First-principles data

DD-RSH-CAM predicts that the Co_i defect in hexagonal CdS (remark: a lower state may be missing; a further charge may be stable; this method missed its lab check) has a highest stable charge of 2 e and a lowest stable charge of 0.00 e.
r²SCAN+rVV10 with HSE06 band edges predicts that Ru on Al's site in In3AlAs4 in P-43m (an ordered alloy) has a highest stable charge of 1 e and a lowest stable charge of 0.00 e.
HSE06 gives the Hf_Bi defect in orthorhombic Ta2Bi2SrO9 in Cmc2_1, orthorhombic (remark: a further charge may be stable; this method missed its lab check) a highest stable charge of 1 e and a lowest stable charge of 0.00 e.
DD-RSH-CAM gives the Mg_Ga defect in wurtzite GaN in P6_3mc, hexagonal (remark: a further charge may be stable; this method missed its lab check) a highest stable charge of 0.00 e and a lowest stable charge of -1 e.
HSE06 predicts that the Ir_Al defect in Al7InN8 in Cm, monoclinic (an ordered alloy, on the 4b site with 4 N neighbours at a mean 1.90 Å) has a highest stable charge of 2 e and a lowest stable charge of -2 e.
DD-RSH-CAM gives the Mo_Ga defect in zincblende GaAs a highest stable charge of 1 e and a lowest stable charge of -1 e.
HSE06 gives the F_i defect in ferroelectric orthorhombic ZrO2 (remark: a lower state may be missing; the guest may have taken a host atom's site; a further charge may be stable; this method missed its lab check) a highest stable charge of 1 e.
HSE06 gives Si on Ti's site in rutile TiO2 in P42/mnm a highest stable charge of 2 e and a lowest stable charge of 0.00 e.
r²SCAN with HSE06 band edges gives the Pb_Hf defect in ZrHfO4 in Cmmm, orthorhombic a highest stable charge of 0.00 e and a lowest stable charge of -2 e.
DD-RSH-CAM predicts that the Ge_Al defect in cubic AlSb (remark: this method missed its lab check) has a highest stable charge of 1 e and a lowest stable charge of -1 e.
r²SCAN+rVV10 with HSE06 band edges predicts that the Na_i defect in ZB InP (remark: a lower state may be missing) has a highest stable charge of 1 e and a lowest stable charge of 0.00 e.
HSE06 predicts that interstitial Al in Ta3N5 in Cmcm (remark: a further charge may be stable; a lower state may be missing; this method missed its lab check) has a highest stable charge of 3 e and a lowest stable charge of 0.00 e.